Simulation summary

amorphous Si3N4 with 4.3 NH2 and 4.3 NH per nm², reaction NH2* + H2S → SH* + NH3 (surface group's replacement), 1.16 nm² cell by rev-vdW-DF2//r2SCAN+rVV10 (remark: not checked against measurements; includes a rearrangement after desorption; its edge-sharing tetrahedra may be unusually reactive; one patch of a glass that a learned potential made; the by-product is still bonded) => volatile by-product desorption energy -0.26 eV
first intermediate in the aqueous cleavage of the Ge-Ge bond of Ge(OGeH3)2(GeH3)-GeH3 (a cluster model of germanium under its native oxide) by water, 3 further explicit waters, in pure water, associative path; at this point: adduct by B3LYP-D4/C-PCM => Ge–Ge distance to the leaving group 2.455 Å
m-zirconia, F_O-F_O complex, charge +1, spin 1/2, on the O site with 3 Zr at a mean 2.09 Å and the O site with 3 Zr at a mean 2.09 Å, about C1 symmetry, nucleus: Zr with 7 O at 2.07 to 2.27 Å, 3.28 Å from the atom with the most spin by HSE06 (remark: not checked against measurements) => ⁹¹Zr quadrupole coupling constant CQ -16.8 MHz, asymmetry of the EFG tensor 0.33
amorphous Ga-Zn oxide (Ga:Zn = 1:1), O atom (bonded to 1 Ga and 2 Zn at 1.83 to 1.98 Å), defect-free, quenched sample 4 by LAK on r2SCAN geometries (remark: such values missed their lab check; a learned potential made the glass) => C_Q(¹⁷O) 4.54 MHz
alpha-alumina (space group R-3c), Zr_Al-H_i complex, most stable geometry for each charge state by HSE06 (remark: not checked against measurements) => E(0/1-) - E_VBM 6.99 eV, pressure coefficient of ε(0/-1) − EV 16 meV/GPa, shift per unit pressure of the (0/-1) trap depth measured from the conduction band edge, EC − ET 35 meV/GPa
the gas-phase oxidative addition Rh(acac) + GeH4 → RhH(GeH3)(acac), acac: acetylacetonate by ωB97X-D3(BJ) (remark: a species has a lower, rearranged form; the bond is only partly broken in the product) => r_Ge–H (broken bond, product geometry) 1.98 Å, MBO(Ge···H) for the cleaved bond in the product 0.24, product Rh-Ge bond length (bond formed by the reaction) 2.36 Å, MBO of the newly formed Rh–Ge bond in the product 0.87, product Rh-H bond length (bond formed by the reaction) 1.58 Å, MBO of the newly formed Rh–H bond in the product 0.72
hydroxylated monoclinic HfO2(-111), with 2.3 terminal OH and 2.3 bridging OH per nm², band of the symmetric Ga-C stretch of CH2 bonded to C and Ga (2 modes per cell) at the reacting site after the step O-H* + GaEt3 → O-GaEt2* + C2H6, 1.3 nm² cell by r2SCAN+rVV10 (remark: the product may have lower forms) => mean internuclear distance r of the bonds taking part in the stretch 1.985 Å, bond-projected interatomic force constant in Cartesian coordinates 10.8 eV/Å²
amorphous In-Ga-Zn oxide (In:Ga:Zn = 3:1:1), O atom (bonded to 1 In, 1 Ga and 2 Zn; 2.79 Å from the defect) at an O vacancy holding one H (charge -1; as H on metal; the missing O was bonded to 3 In and 1 Ga; nearest metals Ga at 1.6 Å, In at 1.8 Å, In at 2.3 Å, In at 2.7 Å and In at 3.4 Å) by r2SCAN (remark: not checked against measurements; a learned potential made the glass; metals trap two of the electrons, and in HSE06 such forms are almost never as stable as charge +1; without the cell's charged background, about 0.2 eV higher per unit of positive charge; with the core hole its sign may differ) => initial-state contribution to the O 1s binding energy shift from the average over O atoms in the defect-free film -0.19 eV, initial-state O 1s core-level binding energy shift relative to the same atom in the defect-free structure -0.18 eV
Y atom dissolved interstitially in amorphous Hf41Si11N48, largest-void insertion with ionic relaxation, mean of the per-site values by r2SCAN (remark: not checked against measurements; a learned potential made the glass) => incorporation energy with respect to bulk Y -0.14 eV
2H-MoTe2 (space group P63/mmc) with Ta replacing 2% of the Mo atoms (2.6×10²⁰ cm⁻³), neutral dopants periodically arranged in the layered bulk, cell fixed to the undoped r2SCAN+rVV10 one, spin-orbit interaction omitted by r2SCAN on r2SCAN+rVV10 geometries (remark: not checked against measurements) => energy of the conduction valley at K relative to the band edge in the undoped host 0.138 eV, Δ(E_K − E_CBM) of the conduction valley at K on doping 0.004 eV, depth of the valence valley at K below the valence band edge in the undoped host 0.071 eV, Δ(E_VBM − E_K) of the valence valley at K on doping -0.019 eV
second transition state in the aqueous cleavage of the Si-Si bond of SiH(SiH3)(OH)-SiH3 (a cluster model of silicon) by OH⁻ with N(CH3)4⁺, 3 further explicit waters, etchant at 1 mol/L, its parts already together, associative path; at this point: Si-Si breaks by ωB97M-V/SMD//B3LYP-D4 => Wiberg bond index of the Si–Si bond to the leaving group 0.32, IAO net charge q(Si) of the central atom 1.10 e, charge of the departing Si atom in the intrinsic atomic orbital basis -0.18 e
the aqueous oxidation of the Si-Si bond of SiH3-SiH3 (a cluster model of silicon) by H2O2 with HCl, 3 further explicit waters, etchant at 1 mol/L, its parts already together, multistep oxidation by ωB97M-V/C-PCM//B3LYP-D4 (remark: this method missed its lab check; the vibrations don't confirm a saddle) => ΔG‡(25 °C, largest rise from reactants or any earlier minimum) 145.5 kJ mol⁻¹, lg(k/s⁻¹) per bond from Eyring theory at 25 °C and c(preassociated etchant) = 1 mol/L -12.7
one Sc dopant at a first-layer Mo lattice site of the Mo(100) slab by RPBE on rescaled rev-vdW-DF2 geometries (remark: the same calculation in rev-vdW-DF2 missed its lab check on pure metals; run without spin, though it may be magnetic) => energy to replace one molybdenum atom with scandium using the elemental solids as reservoirs -1.58 eV, E_seg (vs. equivalent site 4.6 Å deep, negative when this site is preferred) -2.07 eV
wurtzite GaN (space group P63mc), Li on Ga's site next to Sc on Ga's site, net spin 3 μB at charge +1 and 2 μB at charge 0 by DD-r2SCAN + one-dimensional multiphonon theory with HSE06 coupling (remark: the same atoms are lower as another defect; the spin is unsure; the carrier changes its orbital on the way; from an extrapolated curve; such values missed their lab check badly, and real capture can be far faster) => hole-capture cross section of the 0 charge state at 300 K, direct multiphonon process 2.5e-15 cm²
a-SiO2 with 1.4 free OH/nm², ligand transfer O* + BF3 → O-BF2* + F*, which hands F to a top Si atom (originally bonded to 4 O), in-plane supercell area: 1.45 nm2 by transition-state theory on ωB97M-V//r2SCAN+rVV10 with a CCSD(T) cluster correction (remark: not checked against measurements; one patch of a glass that a learned potential made; the site is in a strained three-membered ring; the surface is metastable, as it has a lower form) => log10 of the gas-surface reaction rate per open site in s⁻¹ at 1 Torr and 150 °C, gas phase as the initial state 1.5, log10 of the gas-surface reaction rate per open site in s⁻¹ at 1 Torr and 250 °C, gas phase as the initial state 1.4, log10 of the gas-surface reaction rate per open site in s⁻¹ at 1 Torr and 350 °C, gas phase as the initial state 1.4, log10 of the surface reaction rate constant in s⁻¹ at 150 °C, from the adsorbed state 7.7, log10 of the surface reaction rate constant in s⁻¹ at 250 °C, from the adsorbed state 8.5, log10 of the surface reaction rate constant in s⁻¹ at 350 °C, from the adsorbed state 9.1
CH2CH* + O* → C2H2* + OH* on Rh(100) by harmonic transition-state theory on rev-vdW-DF2 (remark: this method missed its lab check on barriers; a lower path, on which other bonds change too, may exist) => log10 of the forward reaction rate per site in s⁻¹ at unit coverages and 200 °C 1.0, log10 of the forward reaction rate per site in s⁻¹ at unit coverages and 300 °C 3.1, log10 of the forward reaction rate per site in s⁻¹ at unit coverages and 400 °C 4.6, common logarithm of the rate constant of the back reaction in s⁻¹ per site, at 300 °C and unit coverages -1.8